| crystal | case | theory | remark | distance from the attacked Ga to the leaving O [Å] | distance from the attacked Ga to the molecule's N [Å] | distance from the molecule's N to the transferred H [Å] | distance from the leaving O to the transferred H [Å] |
|---|---|---|---|---|---|---|---|
| a-InGaZnO$_{4}$ | reaction Ga-O + NH3 → Ga-NH2 + H-O of one molecule with one Ga-O bond, at one 1.84 Å bond picked as typical, with the attacked Ga bonded to 4 O, and the leaving O to 2 Ga and 1 Zn at angles of 111° and 113° to the bond, with the molecule beside it, before it reacts | r²SCAN+rVV10 | a learned potential made the glass; other bonds change too | 1.87 | 2.88 | 1.04 | 2.62 |